DFT results

With DFT-r2SCAN, we obtain for tetragonal Na2Zr2Sb2O [I4/mmm] a heat of formation of -1.34 eV atom⁻¹. With DFT-r2SCAN, we obtain for tetragonal CuFe5N4 [P4/mmm] a heat of formation of 0.05 eV atom⁻¹. With DFT-HSE06, we obtain for LiAgFeNbO5 [C2] a calculated minimum direct band gap of 3.08 eV. With DFT-r2SCAN, we obtain for tetragonal CaIr2As2 [I4/mmm] a heat of formation of -0.63 eV atom⁻¹. Calculations on HoCoFeCl7 [P-1] with r2SCAN+U+rVV10 yield a ρ of 3.85 g/cm3 and an energy above the convex hull of competing phases of 14 meV/atom. Calculations on monoclinic VN2O7 [P21/c] (ISPIN = 1) with r2SCAN+U+rVV10 yield a heat of formation of -0.95 eV atom⁻¹. With DFT-r2SCAN, we obtain for tetragonal WFe5B2 [I4/mcm] a volume of 11.1 Å³/atom. Calculations on SrMo2O4 [P-1] with DFT-r2SCAN yield a volume of 12.7 Å³/atom.